Calculated properties

According to r2SCAN meta-GGA, Ta4GeSi7 (P4mm) has a formation energy from the elements of -0.34 eV atom⁻¹.
At the r2SCAN meta-GGA level, Ba3SrO4 (Cmmm) shows a lowest ω_opt(Γ) (< 0 if imaginary) of 63.72 cm^-1, a mean clamped-ion dielectric constant of 3.813 and a directionally averaged long-wavelength refractive index of 1.953.